DFT results

β-Si₃N₄ (P6₃/m), Ge atom occupying a Si lattice site complexed with a B atom occupying a Si lattice site, charge 0, spin 1/2, about Cs symmetry, nucleus: N with 3 Si at 1.74 to 1.75 Å, 2.81 Å from the atom with the most spin, mean of 2 alike
functional: r2SCAN on HSE06 geometries
remark: in a test radical the isotropic part was over 25% off the all-electron value
¹⁴N isotropic hyperfine coupling constant: 7.30 MHz
axial part b of the ¹⁴N hyperfine interaction (A∥ = a_iso + 2b): 5.07 MHz